Simulation summary

Formula	Symmetry	System	Theory	Remark	Result
TaC	Fm-3m	dissolved Cd, rich limits set by the pure elements or spontaneous vacancies, ignoring other compounds	DFT (r2SCAN)	this method missed its lab check	Q (V_C mechanism, equilibrium, Ta-rich, from the most stable site) 5.81 eV; activation energy for C-vacancy-mediated diffusion at equilibrium under C-rich conditions, referenced to the most stable site 7.70 eV
ZrC	Fm-3m	dissolved Fe, rich limits set by the pure elements or spontaneous vacancies, ignoring other compounds	optB86b-vdW on r²SCAN geometries	the same calculation in r2SCAN missed its lab check	Q (V_C mechanism, equilibrium, Zr-rich, from the most stable site) 1.82 eV; activation energy for C-vacancy-mediated diffusion at equilibrium under C-rich conditions, referenced to the most stable site 5.32 eV
MoC	P-6m2	dissolved Ga, rich limits set by the pure elements or spontaneous vacancies, ignoring other compounds	PBEsol on r²SCAN geometries	the same calculation in r2SCAN missed its lab check	Q (V_C mechanism, equilibrium, Mo-rich, from the most stable site) 3.77 eV; activation energy for C-vacancy-mediated diffusion at equilibrium under C-rich conditions, referenced to the most stable site 5.12 eV